formula & space group & theory & result & expt. \\
\hline
orthorhombic TaSr$_{2}$O$_{3}$N & Immm & a calculation of effective masses (r2SCAN on HSE06's structure, without spin-orbit coupling) & highest hole effective mass in any crystal direction 14.56 m_e; VB1–VB2 splitting at the VBM 0.99 eV; minimum interband spacing to the next-higher band over near-edge electron states 1.07 eV; minimum splitting between the top two valence bands near the VBM 0.91 eV; energy separation between the CBM and the opposite-spin conduction band edge 0.00 eV; energy separation between the VBM and the opposite-spin valence band edge 0.00 eV & - \\
monoclinic Ga$_{2}$GeO$_{5}$ & C2/c & r2SCAN meta-GGA & highest hole effective mass in any crystal direction 5.15 m_e; VB1–VB2 splitting at the VBM 0.36 eV; minimum interband spacing to the next-higher band over near-edge electron states 3.17 eV; minimum splitting between the top two valence bands near the VBM 0.00 eV & - \\
chalcopyrite zinc germanium arsenide & I-42d & r2SCAN+rVV10 & highest hole effective mass in any crystal direction 0.32 m_e; VB1–VB2 splitting at the VBM 0.09 eV; minimum interband spacing to the next-higher band over near-edge electron states 0.65 eV; minimum splitting between the top two valence bands near the VBM 0.02 eV & hole mass = 0.4 m_e (chalcopyrite) \\
orthorhombic CaTeO$_{4}$ (calcium tellurate) & Pbcn & r2SCAN meta-GGA & highest hole effective mass in any crystal direction 45.99 m_e; VB1–VB2 splitting at the VBM 0.06 eV; minimum interband spacing to the next-higher band over near-edge electron states 0.57 eV; minimum splitting between the top two valence bands near the VBM 0.00 eV; energy separation between the CBM and the opposite-spin conduction band edge 0.00 eV; energy separation between the VBM and the opposite-spin valence band edge 0.00 eV & - \\
orthorhombic LuTeCl & Pmmn & r2SCAN meta-GGA & highest hole effective mass in any crystal direction 10.69 m_e; VB1–VB2 splitting at the VBM 0.97 eV; minimum interband spacing to the next-higher band over near-edge electron states 0.00 eV; minimum splitting between the top two valence bands near the VBM 0.88 eV; r²SCAN mean in-plane hole mass 0.29 m_e & - \\
CaGeI4 & P21/m & r2SCAN+rVV10 & highest hole effective mass in any crystal direction 8.50 m_e; VB1–VB2 splitting at the VBM 0.24 eV; minimum interband spacing to the next-higher band over near-edge electron states 0.14 eV; minimum splitting between the top two valence bands near the VBM 0.00 eV; electron mass m$_{n}$* along the lightest direction parallel to the layers 0.24 m_e; intralayer anisotropy factor of m$_{e}$* (largest/smallest) 187.8 & - \\
alpha-bismuth monoiodide & - & r2SCAN+rVV10 & highest hole effective mass in any crystal direction 27.74 m_e; VB1–VB2 splitting at the VBM 0.11 eV; minimum interband spacing to the next-higher band over near-edge electron states 0.03 eV; minimum splitting between the top two valence bands near the VBM 0.08 eV; averaged effective mass of the heavier carrier type (electron or hole) 0.70 m_e; electron–hole directional contrast 2.1 & - \\
tetragonal PbBaS$_{2}$ & P4/mmm & r2SCAN+rVV10 & highest hole effective mass in any crystal direction 0.27 m_e; VB1–VB2 splitting at the VBM 1.07 eV; minimum interband spacing to the next-higher band over near-edge electron states 0.40 eV; minimum splitting between the top two valence bands near the VBM 0.97 eV; energy separation between the CBM and the opposite-spin conduction band edge 0.00 eV; energy separation between the VBM and the opposite-spin valence band edge 0.00 eV & - \\